Simulation summary

crystal	system	theory	remark	mean number of cations bound to F	mean F–ligand bond length [Å]	average Bader effective charge of F [e]	mean number of cations bound to N	mean N–ligand bond length [Å]	average Bader effective charge of N [e]
free-standing (001) slab of polar orthorhombic (Pca21) HfO2 with 6 cation layers	polar axis c, 1×2 cell, with 2 × (OH⁻ added on the positive face and H⁺ added on the negative face), doped with 1 N for O and 1 F for O per 52 Å² cell, dopants in the middle layers	r²SCAN+rVV10	not checked against measurements	3	2.280	-0.81	4	2.120	-1.67